UKF₆ (space group R3̄), (112̄0) face, thickness t = 3.8 Å / EV93 / maximum local spin moment 1.074 Bohr magnetons